First-principles data

Zr8In4AlGa3 (I4/mmm) was studied in PET-MAD-S 1.6 (machine-learned potential), where its isotropic shear modulus μ (Hill approximation) equals 45.34 GPa, its Young's modulus E in the Hill approximation equals 117.0 GPa, its Γ-point frequency of the computational cell's topmost phonon branch equals 318.3 cm-1, its ΔE_mix vs. P4/mmm Zr2InAl and P4/mmm Zr2InGa equals -0.652 meV/atom, its Poisson's ratio (Voigt–Reuss–Hill average) equals 0.290 and its longitudinal wave speed cL in a polycrystal equals 4.594 km/s.
A freestanding sheet of TaPtS2Se2 (Cm) (1L) was studied in r2SCAN+D3(BJ) (remark: doubtful), where its workfunction equals 4.8 eV.
Within PBEsol, Th2Pb2IBr11 (P1) is found to have a cell volume per atom of 37 Å³ per atom.
HfZrO (P3m1) was studied in HSE06, where its compression modulus equals 183 GPa.
Within MS0, a Cr substitutional on Co in cubic Laves phase TiCo2 (25% Cr substitution) is found to have a DOS near EF (about ±0.4 eV) of 0.975 states/eV per atom.
Within LDA, a P substitutional on Si (site 2 of 3) in ordered Ge0.125Si0.875 (I-42m) (1/28 substitution) (remark: doubtful: it includes the strain energy of another functional's geometry) is found to have a substitutional energy of 0.1 eV.
Within PBEsol, neutral Fe on the Cu site in A-site-ordered perovskite SrFe4Cu3O12 (40-atom simulation cell, with respect to the elemental phases) (remark: doubtful) is found to have a defect formation enthalpy ΔHf of -1.1 eV.
Within SG4, Br substituting for S (site 3 of 3) in Rb2Ag4S3 (C2/m) (1 in 12) is found to have a calculated gap between the highest occupied and lowest unoccupied levels of 0.000 eV.